Computed values

compound & symmetry & method & result \\
\hline
Si(001) surface with 2 Si removed and 1 C and 2 H introduced (configuration 945867) & - & PBEsol & energy from the start -0.53 eV \\
CsF$_5$Pb$_2$ & I4/mmm, tetragonal & DFT (r2SCAN) & volume 19 Å³/atom \\
As$_2$Au$_3$K$_3$ & P$\bar{3}$m1, trigonal & r2SCAN+rVV10 & density 5.15 g/cm³; energy above competing phases 95 meV/atom; cohesive energy 2.99 eV/atom \\
CaCl$_6$Mg$_2$ & P$\bar{3}$1m, trigonal & r2SCAN+rVV10 & density 2.31 g/cm³; energy above competing phases 27 meV/atom; cohesive energy 3.92 eV/atom \\